[DFT (PBE)] Pd2AuHg (Fm-3m): εd of occupied Au states = -3.71 eV
[DFT (r2SCAN)] Heusler Au₂InMn: εd of occupied Au states = -5.17 eV
[DFT (r2SCAN)] tetragonal AuFePd₂ (P4/mmm, no. 123): εd of occupied Au states = -4.79 eV